Relaxed structures from a DFT study of Cp adsorbed on Si-terminated TiSi(210) (axes b < c < a)

They can include metastable forms and reference structures, such as a clean host or a free molecule. Learned potentials proposed many of the starting structures, and made any amorphous part.

A slab (C5H5Si32Ti32), relaxed in rev-vdW-DF2 with the first 36 atoms held:
74
Lattice="10.9641 0 0 -4.5495 8.8918 0 0 0 25" pbc="T T F"
Si -0.157 1.901 6
Si 4.657 3.206 6
Si -2.432 6.347 6
Si 2.382 7.652 6
Ti 2.087 3.151 6.142
Ti 6.984 4.295 6.142
Ti -0.188 7.597 6.142
Ti 4.709 8.741 6.142
Ti 1.447 0.019 6.636
Ti 6.344 1.162 6.636
Ti -0.828 4.465 6.636
Ti 4.069 5.608 6.636
Si 3.774 1.107 6.778
Si 8.588 2.413 6.778
Si 1.499 5.553 6.778
Si 6.313 6.859 6.778
Si 8.401 0.67 8.426
Si 2.251 1.975 8.426
Si 6.126 5.116 8.426
Si -0.024 6.421 8.426
Ti -0.319 1.92 8.568
Ti 4.578 3.064 8.568
Ti -2.594 6.366 8.568
Ti 2.303 7.51 8.568
Ti 7.73 3.234 9.062
Ti 1.663 4.377 9.062
Ti 5.455 7.68 9.062
Ti -0.612 8.823 9.062
Si 6.182 1.181 9.204
Si -0.907 4.322 9.204
Si 3.907 5.627 9.204
Si -3.182 8.768 9.204
Si -0.155 0.744 10.852
Si 3.72 3.885 10.852
Si -2.43 5.19 10.852
Si 1.445 8.331 10.852
Ti 8.233 0.693 11.03
Ti 5.962 5.137 11.033
Ti -0.109 6.269 11.007
Ti 2.16 1.846 11.07
Ti 5.316 1.994 11.519
Ti -0.735 3.149 11.48
Ti 3.065 6.467 11.462
Ti -3.012 7.583 11.504
Si 7.617 3.133 11.62
Si 5.36 7.582 11.618
Si -0.753 8.792 11.626
Si 1.515 4.411 11.766
Ti -0.191 0.624 13.346
Ti -2.497 5.057 13.349
Ti 1.324 8.359 13.348
Ti 3.622 3.872 13.362
Si 6.186 3.901 13.541
Si -0.954 7.134 13.473
Si 3.922 8.345 13.526
Si 1.321 2.734 13.574
Ti 7.85 1.869 13.744
Ti 2.937 0.812 13.762
Ti 5.605 6.336 13.75
Si -0.965 3.094 14.094
Si 3.002 6.232 14.052
Si 5.235 1.816 14.201
Si -3.185 7.611 14.179
Ti 0.599 5.276 14.455
H -1.808 5.292 16.4
C -0.722 5.355 16.435
C 0.044 6.549 16.428
H -0.35 7.56 16.372
C 1.412 6.196 16.545
C 0.181 4.259 16.563
C 1.5 4.779 16.615
H 2.24 6.895 16.63
H -0.088 3.213 16.674
H 2.415 4.199 16.711
